DFT results

When a Hf atom (bonded to 5 O at 1.96 to 2.32 Å and 1 N at 2.31 Å; bonded to the added N; 0.5 Å into the amorphous HfO2 from the interface) at an O vacancy with added N (charge +2; spin moment 1 μB; 0.6 Å into the amorphous HfO2 from the interface) in a stack of non-crystalline HfO2 layer over a non-crystalline InGaZn4O7 underlayer is calculated with PBEsol ΔSCF on HSE06 geometries (remark: atoms' shifts narrowly missed their lab check; one small model of the interface; includes a wider rearrangement of the stack; the frozen core made Hf's shifts 21% too large in test molecules), the initial-state part of the Hf 4f shift (relative to the same atom without the defect) is -0.13 eV and the final-state (screening) part of the Hf 4f shift (relative to the same atom without the defect) is -0.02 eV.